transition-state theory on optB88-vdW//r2SCAN+rVV10 (no better than guessing on published processes) gives the initial uptake of bis(cyclopentadienyl)dihydridomolybdenum after the inhibitor aniline (100 Pa; a full layer wherever it stays) on clean TiN(100) vs. a-SiO₂ with 4.1 OH/nm² (P_prec = 10 Pa) (remark: r2SCAN+rVV10 missed its lab check on sticking probabilities; first steps on ideal surfaces, not a film's selectivity; one patch of a glass that a learned potential made; the limits are for a further step that takes 1 s or no time; the slab has a lower form; this approach missed its lab check on selectivity; uptake on SiO2 may be too high; uptake on TiN(100) is rough) a lower bound on log₁₀(r_TiN(100)/r_SiO₂) at 150 °C of -50.3, a lower bound on log₁₀(r_TiN(100)/r_SiO₂) at 250 °C of -40.4, an upper limit of lg(R_TiN(100)/R_SiO₂) at T = 150 °C of -47.3 and an upper limit of lg(R_TiN(100)/R_SiO₂) at T = 250 °C of -38.4.